With SOGGA, we obtain for Ti3Zr2C5 (Immm, no. 71) (remark: doubtful: it includes the strain energy of another functional's geometry) an energy of formation of -0.83 eV per atom.
Calculations on the (0001) surface plane of In3Au3Sb (R-3, no. 148) (11.2 Å film) with HSEsol yield a computed band gap of 0.00 eV.
Calculations on oxygen-site sulfur in BiY2O2 (I4/mmm, no. 139) (1 in 10) with LDA yield a density of states within about 0.4 eV of the Fermi level of 0.140 states/eV per atom.
With r²SCAN, we obtain for a neutral missing oxygen atom (4-fold site) in Cu2Sc2Sr3O5Se2 (I4/mmm, no. 139) (28-atom cell, from the pure elements) a defect formation energy of 6.77 eV.
Calculations on the (101) surface plane of NiPtTa4 (P4/mcc, no. 124) (3.9 Å film) with r²SCAN yield a work function of 4.38 eV.
With HSE12s+SOC, we obtain for the (110) surface plane of BiSnIn3 (C2/m, no. 12) (8.3 Å film) (remark: doubtful: it includes the strain energy of another functional's geometry) a surface energy of 0.32 J/m².
With TASK, we obtain for Cs2TeCl4I2 (I4/mmm) a median energy of the optical transitions of 5.619 eV.
Calculations on magnesium-site zinc (next to 6 Mg and 8 Sc) in AlSc6Mg5 (Cmmm, no. 65) (1 in 15) with PET-OMat-S (machine-learned potential) yield a substitution energy of -0.52 eV.